Computed values

CdCoS2 (P-4m2) | DFT-HSE06 (remark: not the ground state) | computed band gap: 2.08 eV
tetragonal MgNb2Si2 (P4/mbm, tetragonal), with the lattice vectors of MgMo2Si2 | DFT-HSE06 | computed band gap: 0.00 eV
rhombohedral RbReCl6 (R-3, rhombohedral), with the lattice vectors of CsReCl6 | MS-B86bl | computed band gap: 0.00 eV
monoclinic Zn4S2SeTe (Pm, monoclinic), +1.6% [100] uniaxial strain, lateral dimensions fixed | DD-RSH-CAM | computed band gap: 2.29 eV
orthorhombic Sc2TaPt3 (Immm, orthorhombic) | r2SCAN+SOC | computed band gap: 0.00 eV
SrCoF6 (R-3m), +0.75% uniaxial strain along [1-100] | DFT-PBEsol | computed band gap: 0.00 eV
orthorhombic LiZn2GaAl (F222, orthorhombic) | r2SCAN+D3(BJ) | computed band gap: 0.00 eV
cubic CsCu (Pm-3m, cubic) | PBEsol+SOC | computed band gap: 0.00 eV